First-principles data

With r2SCAN, we obtain for PdPt3O2Cl4 (C2/m) a mean Pd–neighbor distance (2 nearest neighbors) of 2.036 angstrom and a mean Pt–neighbor distance (2 nearest neighbors) of 2.033 angstrom. Calculations on Ca4Ir2PdPtN4 (Fmmm) with r2SCAN yield a mean Pd–neighbor distance (2 nearest neighbors) of 1.914 angstrom.